Simulation summary

| Compound | Case | Method | Remark | Result |
|---|---|---|---|---|
| adsorbed CH3 on the Hf/N-terminated (100) surface of HfN | 1.03 nm² cell | rev-vdW-DF2 | - | work function Φ at 1.0 nm⁻² 3.26 eV; Δq_Bader per adsorbate (mean, negative for electron gain) at 1.0 nm⁻² -0.63 e; work function Φ at 2.9 nm⁻² 3.98 eV; Δq_Bader per adsorbate (mean, negative for electron gain) at 2.9 nm⁻² -0.60 e; work function Φ at 4.9 nm⁻² 4.55 eV; Δq_Bader per adsorbate (mean, negative for electron gain) at 4.9 nm⁻² -0.57 e |
| gas-phase DEA reaction e⁻ + ICl → I⁻ + Cl | - | PBE0-D3(BJ)//ωB97X-D3(BJ) | not checked against measurements | thermodynamic energy threshold E_thr at 0 K -0.84 eV |
| gaseous Te(CF3)2⁺ | doublet, cation of: bis(trifluoromethyl)tellurium | ωB97X-D3(BJ) | - | energy of zero-point vibrations 0.769 eV |
| the fcc Cu(111) / 7 atomic planes of N-terminated rock-salt TaN(111) / fcc Cu(111) junction | listed from the bottom up, matched at 13:9:13 surface cells, strained by up to 1.5%, each crystal's close-packed rows turned from the last one's by 14° then 14°, the two leads aligned | r²SCAN | an idealized interface; a layer is distorted or partly rebuilt | interlayer gap between the TaN and the upper Cu 1.97 Å; min. N-Cu interatomic distance, TaN/Cu (top interface) 1.98 Å; min. Ta-Cu interatomic distance, TaN/Cu (top interface) 2.67 Å |
| amorphous Ga-Zn oxide (Ga:Zn = 1:2) | O atom (bonded to 1 Ga and 2 Zn; 3.46 Å from the defect) at interstitial H (charge +1; as a hydroxyl; nearest metals Zn at 2.5 Å, Zn at 2.7 Å, Zn at 2.8 Å, Ga at 2.8 Å and Ga at 3.1 Å) | r²SCAN | not checked against measurements; a learned potential made the glass; includes a lasting rearrangement of the glass; without the cell's charged background, about 0.2 eV higher per unit of positive charge; with the core hole its sign may differ | ΔE_B(O 1s, initial state) with respect to the pristine-film O average -0.26 eV; initial-state oxygen 1s core-electron binding energy minus that of the same atom without the defect -0.05 eV |
| cubic diamond (C) | cobalt interstitial | HSE06 | a lower state may be missing; a further charge may be stable; this method missed its lab check | highest thermodynamically stable charge state 1 e; lowest stable charge state q -1 e |
| bare (0001)-oriented ruthenium surface | C atom (in C2H6N; bonded to 3 H and N; C-N 1.44 Å) of the adsorbed product of the step Ta(NMe2)5 → Ta(NMe2)4* + NMe2*, coverage 0.99 per nm² | r²SCAN ΔSCF on r²SCAN+rVV10 geometries | not checked against measurements; the product may have lower forms | C 1s XPS chemical shift vs. C bonded to 3 H and N in gas-phase Ta[N(CH3)2]5 (adsorbate-free surface work function added) -0.08 eV; initial-state part of the C 1s shift (relative to C bonded to 3 H and N in gaseous Ta(NMe2)5, after adding the adsorbate-free surface's work function) 2.23 eV; final-state (screening) part of the C 1s shift (relative to C bonded to 3 H and N in gaseous Ta(NMe2)5, after adding the adsorbate-free surface's work function) -2.31 eV |
| atomic Cl adsorbed on Ni/Si-terminated NiSi(111) precovered with 3.5 Cl per nm² | 1.16 nm² cell | rev-vdW-DF2 | - | d_min(Cl–Si), adsorbate Cl to surface Si 2.11 Å |
| C2H5O2(1−) (solvent: water) | singlet, protonated at alcohol O; ligand, in any protonation state: ethylene glycol | ωB97M-V/SMD//B3LYP-D4 with no outer waters | - | HOMO energy -8.257 eV; ε_LUMO (orbital may be diffuse) 1.366 eV; Gibbs energy of solvation in a continuum solvent -303.5 kJ mol⁻¹; dipole moment (origin at the center of mass) 5.47 D |
| AlN in the wurtzite structure | (0001) film at 0% biaxial strain | r²SCAN+rVV10 | - | mass per unit volume 3.282 g/cm3; effective polar phonon frequency perpendicular to the c axis 680 cm⁻¹; effective polar phonon frequency parallel to c 624 cm⁻¹ |
| reaction Rh(acac)* + O* → Rh* + CH3C(O)2CHC(CH3)O* on Rh(111) | acac: acetylacetonate | optB88-vdW//rev-vdW-DF2 | the same calculation in rev-vdW-DF2 missed its lab check; the saddle is only one stage's, and another may be higher; DFT didn't follow the whole path | activation barrier from reactants adsorbed at infinite separation 1.38 eV |
| hydrolytic cleavage of the Si–H bond in Si(OH)F2-H in liquid water | 3 further explicit waters, in pure water, associative path | ωB97M-V/SMD//B3LYP-D4 | this method missed its lab check | maximum Gibbs energy rise from the reactants or any minimum to a later transition state at 25 °C 77.3 kJ mol⁻¹; log10 k (Eyring, per bond, k in s⁻¹, 25 °C, pure water) -0.7 |